r2SCAN+rVV10 predicts that a (100)-oriented surface of F5O2Sb3 (P2/c, No. 13) has a surface energy per unit area of 0.35 J/m2.
r²SCAN gives a (100)-oriented surface of Pb7Rh3 (Im-3m, No. 229) a surface energy per unit area of 0.53 J/m2.
r2SCAN+rVV10 gives a (010)-oriented surface of S4SiSr2 (P21, No. 4) a surface energy per unit area of 0.52 J/m2.
r2SCAN+rVV10 gives a (010)-oriented surface of Cu2S3SiTeZn (Cm, No. 8) a surface energy per unit area of 0.65 J/m2.
r²SCAN gives the (103) surface of PrMn2Ge2 (I4/mmm) a surface energy per unit area of 1.03 J/m2.
r²SCAN predicts that a (100)-oriented surface of body-centered tetragonal niobium(IV) oxide (I41/a, No. 88) has a surface energy per unit area of 1.03 J/m2.
r²SCAN predicts that a (010)-oriented surface of LaMgO6RuSr (Pc, No. 7) has a surface energy per unit area of 1.44 J/m2.
r2SCAN+rVV10 predicts that the (100) surface of TlAgTe (Pnma) has a surface energy per unit area of 0.39 J/m2.
r2SCAN+rVV10 gives a (100)-oriented surface of LaOSn (P4/nmm, No. 129) a surface energy per unit area of 0.91 J/m2.
r2SCAN+rVV10 predicts that the (112) surface of Cu2ZnSnS4 (I-4) (remark: may be polar) has a surface energy per unit area of 0.67 J/m2.
r²SCAN gives a (021)-oriented surface of Pb4Zr3TiO12 (PZT 75/25) (Pm, No. 6) a surface energy per unit area of 0.99 J/m2.
r²SCAN gives a (2-10)-oriented surface of Ag8BGa7S8Se8 (P1, No. 1) a surface energy per unit area of 0.37 J/m2.